## diamond cubic Si, Au–Se defect pair (Au$_{Si}$–Se$_{Si}$), charge -1, atom: Au with 3 Si at 2.34 Å and 1 Se at 2.73 Å, part of the defect
r2SCAN ΔSCF results
remark: such values missed their lab check, which had only other elements; the reference defect: the ground state's spin is unsure; one k-point can split like atoms by about 0.3 eV; the frozen core may make Au's shifts too large
initial-state term of ΔE$_{B}$(Au 4f) (reference: Au on the Si site, defect charge -1): -1.08 eV